First-principles data

| crystal | system | functional | remark | result |
|---|---|---|---|---|
| amorphous In-Ga oxide (In:Ga = 2:1) | O atom (bonded to 3 In and 1 Ga at 1.92 to 2.40 Å), defect-free, quenched sample 6 | DFT-r2SCAN | such values missed their lab check; a learned potential made the glass | ¹⁷O C_Q 2.12 MHz; quadrupole asymmetry parameter η 0.69 |
| Ga2O3 with an amorphous structure | O atom (bonded to 3 Ga; 2.09 Å from the defect) at an O vacancy (charge +2; the missing O was bonded to 3 Ga; nearest metals Ga at 1.4 Å, Ga at 2.0 Å, Ga at 2.3 Å, Ga at 2.7 Å and Ga at 3.3 Å) | HSE06 on r2SCAN geometries | such values missed their lab check; a learned potential made the glass | ¹⁷O C_Q 5.89 MHz |